Computed values

Calculations on Si3P4 (I-42m) (carriers: electrons) with PBEsol, with HSE06's band energies yield an acoustic phonon contribution to electron resistivity (to the nearest 5%) of 25 % and a conduction-band density-of-states mass from the HSE06 band structure of 1.05 m₀.